Calculated properties

Formula  Symmetry  Functional  Remark  Magnetic moment per atom [μB/atom]
Na2Mg(CO3)2  R-3  r²SCAN+rVV10  -  0.00
VKBr3  P21/c, #14  DFT-r2SCAN  -  0.00
CoTlF6  I4/m, #87  r²SCAN+U  -  0.00
Mn5Pb2Sr3O15  R-3m, #166  r²SCAN+U  -  0.00
MgZnTi2O6  R3  DFT-HSE06  -  0.00
CoLaSi  I41md, #109  DFT-PBE  -  0.00
KClF2  R-3m, #166  DFT-PBE  -  0.00
dicesium uranium hexachloride  P-3m1, #164  r²SCAN+rVV10  the magnetic order is undecided  0.22
Ni9Fe8La2  R-3m, #166  DFT-r2SCAN  -  1.44
ZnRhMn  Imm2, #44  DFT-r2SCAN  -  0.00
Cu6Na2S5  I-4m2, #119  DFT-r2SCAN  -  0.00
Na2AgSb  F-43m  r²SCAN+rVV10  -  0.00